Simulation summary

crystal & symmetry & case & theory & remark & result \\
\hline
c-boron nitride & - & S at the N position complexed with C at the N position (S$_{N}$–C$_{N}$), charge 0, atom: S with 4 B at 1.78 to 1.79 Å, part of the defect & DFT-r2SCAN & - & net Bader charge on S in the ground state -1.39 e \\
zinc-blende ZnS(110), with one H2S for each top Zn, a third of them split into SH and H & - & surface S atom (bonded to Zn, and to Ti of the adsorbate; accepting 2 H bonds from S; 0.1 Å below the adsorbate-free surface's top heavy atom) beside the adsorbed product of the step S-H* + TiCl4 → S-TiCl3* + HCl, coverage 0.82 per nm² & r2SCAN on r2SCAN+rVV10 geometries & the surface is metastable, as it has a lower form; the product may have lower forms & S Bader charge (ground state) -0.88 e; Bader charge of S with the core hole (hole charge included) -0.55 e \\
4H-silicon carbide & P6$_{3}$mc & H at an interstitial site complexed with S at the C position (H$_{i}$–S$_{C}$), 4H polytype, charge +1, on the C site with 4 Si at 1.89 Å, atom: S with 4 Si at 2.17 to 2.34 Å, part of the defect & DFT-r2SCAN & - & net Bader charge on S in the ground state -1.57 e \\
Si(111) with a full monolayer of H, one bound to each top Si atom & - & S atom (bonded to 2 Si of the surface) of adsorbed atomic S, coverage = 0.87/nm2 & r2SCAN on r2SCAN+rVV10 geometries & at best metastable, as a reacted form is lower; a bond of the surface opens & S Bader charge (ground state) -1.31 e; Bader charge of S with the core hole (hole charge included) -0.81 e; ΔN$_{Bader}$ of the adsorbate (core-hole state minus ground state, overestimates charge transfer) 0.50 \\
NbAl$_{3}$ (niobium trialuminide) & I4/mmm & S bound to the Al vacancy, most stable Al vacancy site, S with 4 Nb and 8 Al neighbors & DFT-r2SCAN & - & net Bader charge of sulfur -1.44 e; sulfur atomic volume V from Bader partitioning 19.3 Å^3 \\